Computed values

MoS2: monolayer MoS2 with 2 Ni and 1 Re added, and 1 Mo and 1 S removed, structure c607e9 by PBEsol → energy referenced to the starting point 0.28 eV
Si: silicon with 1 Sb added and 3 Si removed, in charge state +1, structure e19e3b by PBEsol → energy referenced to the starting point -0.53 eV
BN: monolayer hexagonal BN with 1 Al and 4 C added, and 1 B removed, structure ac2d2f by PBEsol → energy referenced to the starting point 1.01 eV
defect configuration 336503 of polar orthorhombic HfO2 in charge state +1, formed by removing 1 hafnium and 2 oxygen atoms and introducing 1 aluminum by PBEsol → energy referenced to the starting point -0.11 eV
GaN: GaN with 3 Be and 2 H added, and 3 Ga removed, in charge state −1, structure 4c6161 by r²SCAN → energy referenced to the starting point -1.58 eV
SiC: 4H-SiC with 4 C and 1 H added, structure c54f9f by r²SCAN → energy referenced to the starting point -7.42 eV
SiO2: α-quartz with 1 Al, 1 C and 3 H added, and 2 Si removed, in charge state −1, structure 7ea92b by PBEsol → energy referenced to the starting point -0.38 eV
Al2O3: α-Al2O3 with 1 Al and 1 H added, in charge state +2, structure 64d459 by r²SCAN → energy referenced to the starting point -6.65 eV
Ru: the Ru(0001) surface with 1 O and 2 H added, structure d02ab1 by PBEsol → energy referenced to the starting point 0.42 eV